Compound & Symmetry & Case & Functional & Remark & Result \\
\hline
4H-SiC & P6$_{3}$mc, #186 & O-for-C substitution (O$_{\mathrm{C}}$), 4H structure, neutral off-center O_C(h) at 1 × 10²⁰ cm⁻³ & PBEsol (partly with r2SCAN force constants) + T-matrix and Boltzmann transport & the same calculation in r2SCAN missed its lab check; from a small supercell, whose images affect the defect strongly & mean phonon-defect scattering rate τ⁻¹ at 2 THz from the force-constant perturbation V$_{K}$ alone 1.0 ns⁻¹; mean phonon-defect scattering rate τ⁻¹ at 3 THz from the force-constant perturbation V$_{K}$ alone 7.9 ns⁻¹; mean phonon-defect scattering rate τ⁻¹ at 4 THz from the force-constant perturbation V$_{K}$ alone 63 ns⁻¹; mean phonon-defect scattering rate τ⁻¹ at 6 THz from the force-constant perturbation V$_{K}$ alone 170 ns⁻¹; mean phonon-defect scattering rate τ⁻¹ at 8 THz from the force-constant perturbation V$_{K}$ alone 110 ns⁻¹; mean phonon-defect scattering rate τ⁻¹ at 12 THz from the force-constant perturbation V$_{K}$ alone 110 ns⁻¹ \\
beta-Ga$_{2}$O$_{3}$ & - & Se-for-O substitution (Se$_{\mathrm{O}}$), 1×10²⁰ cm⁻³ neutral defects on three-coordinate oxygen sites bonded to two octahedral gallium atoms & HSE06 (partly with r2SCAN force constants) + T-matrix and Boltzmann transport & the same calculation in r2SCAN missed its lab check & mean phonon-defect scattering rate τ⁻¹ at 1.5 THz from the force-constant perturbation V$_{K}$ alone 1.1 ns⁻¹; mean phonon-defect scattering rate τ⁻¹ at 2 THz from the force-constant perturbation V$_{K}$ alone 6.2 ns⁻¹; mean phonon-defect scattering rate τ⁻¹ at 3 THz from the force-constant perturbation V$_{K}$ alone 33 ns⁻¹; mean phonon-defect scattering rate τ⁻¹ at 4 THz from the force-constant perturbation V$_{K}$ alone 90 ns⁻¹; mean phonon-defect scattering rate τ⁻¹ at 6 THz from the force-constant perturbation V$_{K}$ alone 70 ns⁻¹ \\